Computed values

Task: estimate the r²SCAN result for Zn₄TiGe₂SiN₈ (P2₁).
Answer: calculated energy gap 3.0 eV

Task: estimate the r²SCAN result for Ag₇S₄ (P2₁).
Answer: calculated energy gap 0.0 eV

Task: estimate the an optimally tuned hybrid with spin-orbit coupling result for MgBe₃Po₂Te₂ (P4̄m2).
Answer: calculated energy gap 2.2 eV

Task: estimate the HSE06 result for Ca₂LaCd₂Ge₂O₈(AsO₄) (I4₁/acd).
Answer: calculated energy gap 3.8 eV

Q: What does r²SCAN give for Sc₁₅Mg₆B₁₈F₂ (P31m)?
A: The calculated energy gap is 0.0 eV.

Task: estimate the HSE06 result for Sr2ScAlO5 (Ima2).
Answer: calculated energy gap 4.9 eV

Task: estimate the HSE06 result for SrLuScGa2OS6 (P312).
Answer: calculated energy gap 2.7 eV

Task: estimate the r2SCANh result for CuMg23Cd7GaO32 (Cm).
Answer: calculated energy gap 1.7 eV

Q: What does HSE06 give for NaSr₃SbO₆ (C2)?
A: The calculated energy gap is 4.0 eV.

Q: What does DD-RSH-CAM with spin-orbit coupling give for In8Ga3N11 (P21)?
A: The calculated energy gap is 1.2 eV.

Task: estimate the r2SCAN+U+rVV10 result for Ni6V2Mo2O17 (R32).
Answer: calculated energy gap 1.7 eV

Task: estimate the DD-r2SCANH with spin-orbit coupling result for beryllium molybdate (BeMoO₄) (I4̄).
Answer: calculated energy gap 7.8 eV

Q: What does HSE06 give for LiCuMgSnS₄ (Pc)?
A: The calculated energy gap is 2.2 eV.

Q: What does PBEsol give for Pb₃CuRu₄O₁₄ (R3̄m)?
A: The calculated energy gap is 0.0 eV.

Task: estimate the r2SCAN+rVV10 result for MgIn2AlSb3Te (P1).
Answer: calculated energy gap 1.0 eV

Q: What does HSE06 give for BaSrLaInO₅ (Pnma)?
A: The calculated energy gap is 4.0 eV.